Simulation summary

With r²SCAN+SOC, we obtain for ordered AlP0.8As0.2 (No. 166) an average DOS within approximately ±0.2 eV of the Fermi level of 0.258 states/eV per atom.